{"compound": "surface-fluorinated bixbyite-type In2O3(111) with 3.4 F atoms/nm² in bridging positions", "system": "etch step *InF2 + *O + HF(g) + H2O(g) → *InF2-F + *O-H + H2O(g) (HF splitting its H-F bond over InF2 and O, with H2O as the proton's relay), lateral cell size: 1.78 nm²", "method": "r2SCAN+rVV10", "zero-point energy correction to the co-adsorption energy of the two reactant molecules [eV]": 0.17, "zero-point contribution to ΔE_rxn from separated reactants to separated products [eV]": 0.11}